Computed values

Crystal	Space group	Theory	Remark	Highest optical phonon frequency at Γ [cm^-1]
FeAgCo4	Pmm2	PBEsol	without LO-TO splitting	272